Simulation summary

InPb in Pm3̄m, No. 221 by PET-OMat-S (machine-learned potential) => bulk modulus 36 GPa
Li₂InAlS₄ in I4̄, No. 82 by PET-MAD-S 1.6 (machine-learned potential) => bulk modulus 44 GPa
GaAlBAs₃ in P3m1, No. 156 by PET-MAD-S 1.6 (machine-learned potential) => bulk modulus 81 GPa
Fe₂Pd in P6̄m2, No. 187 by SevenNet-l3i5 (machine-learned potential) => bulk modulus 176 GPa
TlCl in Fm3̄m, No. 225 by DFT-PBE => bulk modulus 18 GPa [lab value: TlCl (CsCl type, Pm-3m): bulk modulus = 23.63 GPa (single crystal, 298 K, adiabatic, ultrasonic pulse)]
Ba2TiSnO6 in Fm-3m by DFT-PBE => bulk modulus 148 GPa
LuGdIn2 in Fm-3m by DFT-PBE => bulk modulus 54 GPa
MnSeO₄ in Cmcm, No. 63 by DFT-PBEsol (remark: not the ground state) => bulk modulus 60 GPa
Cs₅RbBr₆ in P2/m, No. 10 by DFT-PBE => bulk modulus 13 GPa
CaZn5 in P6/mmm by DFT-PBE => bulk modulus 61 GPa
Lu₂Ru₂GeSi in Pmn2₁, No. 31 by PET-OMAD-S (machine-learned potential) => bulk modulus 134 GPa
In in Fm-3m by MACE-MPA-0 (machine-learned potential) => bulk modulus 29 GPa [lab value: In (tetragonal, I4/mmm): bulk modulus = 41.1 GPa (298 K)]
MnFeCoAl in F4̄3m, No. 216 by DFT-PBEsol => bulk modulus 216 GPa
Y₂InGaO₆ in P6̄m2, No. 187 by DFT-PBEsol => bulk modulus 163 GPa
PbSnO₂ in P4mm, No. 99 by rev-vdW-DF2 => bulk modulus 36 GPa
HfZr4O10 in I4/m by DFT-r2SCAN => bulk modulus 260 GPa
SnPbSi₆ in R3m, No. 160, on the lattice of SnGeSi6 by MACE-MPA-0 (machine-learned potential) => bulk modulus 61 GPa
Ti₃CN₂ in P3̄m1, No. 164 by GFN1-xTB (tight binding) => bulk modulus 245 GPa
fcc Ir by GFN1-xTB (tight binding) => bulk modulus 211 GPa [lab value: bulk modulus = 360 GPa (fcc, powder, 298 K, XRD compression EoS fit)]
ScBN₂ in P4/mmm, No. 123 by DFT-PBE => bulk modulus 200 GPa
Li₂TaPO₆ in R3, No. 146 by PET-OMat-S (machine-learned potential) => bulk modulus 173 GPa
Ta2Nb2MoC5 in R-3m by PET-MAD-S 1.6 (machine-learned potential) => bulk modulus 261 GPa
Sr2NF in R-3m by DFT-PBE => bulk modulus 54 GPa
YNiBi in F4̄3m, No. 216, on the lattice of YPtBi by PET-OMat-S (machine-learned potential) => bulk modulus 44 GPa
LiW6Se8 in R-3 by GFN1-xTB (tight binding) => bulk modulus 61 GPa
NbGe₂ in I4/mmm, No. 139, started as MoSi2 type by PET-OMAD-S (machine-learned potential) => bulk modulus 138 GPa
BaSrRu₂O₆ in Fm3̄m, No. 225 by MACE-MPA-0 (machine-learned potential) => bulk modulus 165 GPa
Pd3Sn in Pm-3m, on the lattice of Ti3Sn by PET-OMat-S (machine-learned potential) => bulk modulus 86 GPa
NaGaSe₂ in I4̄2d, No. 122 by PET-OMat-S (machine-learned potential) => bulk modulus 27 GPa
ScAl₂Sb₃ in P6̄m2, No. 187 by PET-OMAD-S (machine-learned potential) => bulk modulus 66 GPa
BeCdHgSe₃ in P3m1, No. 156 by DFT-PBEsol => bulk modulus 55 GPa
CrTaNbC₃ in P3m1, No. 156 by MACE-MPA-0 (machine-learned potential) => bulk modulus 308 GPa